Simulation summary

Calculations on rhombohedral PdTe$_{4}$ (R$\bar{3}$m, no. 166) with r2SCAN+rVV10 yield a cell volume per atom of 26.9 Å³ per atom.
With r2SCAN+rVV10, we obtain for Sn2BiF (P1) a cell volume per atom of 28.2 Å³ per atom.
Calculations on triclinic Ti$_{6}$VO$_{12}$ (P1, no. 1) with HSE06 yield a cell volume per atom of 10.1 Å³ per atom.
With r2SCAN+U, we obtain for TiTc2O6 (Pbcn) a cell volume per atom of 10.7 Å³ per atom.
With r2SCAN, we obtain for tetragonal AcFeNiGe$_{2}$ (I$\bar{4}$m2, no. 119) a cell volume per atom of 19.0 Å³ per atom.
With r2SCAN+rVV10, we obtain for triclinic ZrWSe$_{4}$ (P1, no. 1) a cell volume per atom of 23.2 Å³ per atom.
Calculations on monoclinic Sr$_{3}$Nb$_{2}$CS$_{4}$ (P2/c, no. 13) with r2SCAN yield a cell volume per atom of 22.8 Å³ per atom.
Calculations on trigonal NiCr$_{2}$ZrO$_{6}$ (P$\bar{3}$m1, no. 164) with r2SCAN+U yield a cell volume per atom of 12.8 Å³ per atom.